Calculated properties

Task: estimate the LDA result for a lanthanum atom occupying a calcium lattice site (next to 8 Ag) in Ag2Ca3Ga in No. 123 (8.33% La substitution) (remark: doubtful).
Answer: DOS within ~0.4 eV of E_F 0.650 states/eV per atom

Q: What does r2SCAN give for a gallium atom occupying a cadmium lattice site in AgCdCuSiTe4 in No. 82 (site fraction 1/5) (remark: doubtful)?
A: The substitution energy E_sub is 0.95 eV.

Task: estimate the HSE06 result for AgAuBa4F2O4 in No. 12.
Answer: formation enthalpy -2.37 eV per atom

Task: estimate the PBEsol result for AlGe3Ni2 in No. 20.
Answer: formation enthalpy -0.36 eV per atom

Task: estimate the r2SCAN result for the neutral tellurium vacancy in BTeZr2 in No. 194 (32-site supercell, all Δμ = 0 relative to the elemental phases).
Answer: ΔE_f 3.38 eV

Q: What does r2SCAN+rVV10 give for a manganese atom occupying an iron lattice site (site 2 of 2) in FeLiO3 in No. 1 (site fraction 1/6) (remark: not the ground state; doubtful: it includes the strain energy of another functional's geometry)?
A: The substitution energy E_sub is -1.21 eV.

Task: estimate the MS1 result for a neutral indium interstitial in In3La10Sb3 in No. 189 (supercell of 32 atoms).
Answer: DOS within ~0.4 eV of E_F 0.971 states/eV per atom

Q: What does optB86b-vdW give for a hafnium atom occupying a zirconium lattice site in Te3Zr in No. 11 (site fraction 1/8) (remark: doubtful)?
A: The DOS within ~0.4 eV of E_F is 0.312 states/eV per atom.

Q: What does GAM give for a (101)-oriented Sc4Zn surface in No. 139 (d_slab = 12.7 Å) (remark: doubtful: it includes the strain energy of another functional's geometry)?
A: The surface energy per unit area is 1.67 J m-2.

Task: estimate the LDA result for a neutral S vacancy (6-fold site) in ikunolite (Bi4S3) in R-3m (28-atom cell, Bi-rich) (remark: doubtful: it includes the strain energy of another functional's geometry).
Answer: ΔE_f 1.64 eV

Q: What does PET-OMat-S+D3(BJ) (machine-learned potential) give for Ga4As2PBi in P-42m?
A: The G_Hill is 36.30 GPa, the polycrystalline Young's modulus (Hill) is 90.73 GPa, the highest Γ-point phonon frequency of the simulation cell is 314.7 cm⁻¹, the alloy formation enthalpy from the P-43m parent compounds Ga4As3Bi and Ga4P3Bi is 3.175 meV/atom, the Poisson's ratio from the Hill-averaged bulk and shear moduli is 0.250 and the polycrystalline P-wave velocity is 4.368 km s⁻¹.

Task: estimate the vdW-DF-cx result for a hafnium atom occupying a barium lattice site in BaLaO5Ti2 in No. 123 (site fraction 1/4) (remark: doubtful: it includes the strain energy of another functional's geometry).
Answer: substitution energy E_sub 4.70 eV

Q: What does HSE06 give for a lead atom occupying a gallium lattice site in CaGaRhY in No. 38 (25% Pb substitution)?
A: The DOS within ~0.4 eV of E_F is 0.583 states/eV per atom.

Task: estimate the rev-vdW-DF2 result for Ge substituting for C in Hf4SiC2 in P21/m (1 in 8) (remark: doubtful: it includes the strain energy of another functional's geometry).
Answer: substitution energy E_sub 2.45 eV

Q: What does SOGGA give for a copper atom occupying a gold lattice site in AuRu2Y3 in No. 123 (site fraction 1/4)?
A: The DOS within ~0.4 eV of E_F is 0.547 states/eV per atom.

Q: What does HSE06 give for Nb8Ni in No. 139 (remark: doubtful: it includes the strain energy of another functional's geometry)?
A: The formation enthalpy is -0.01 eV per atom.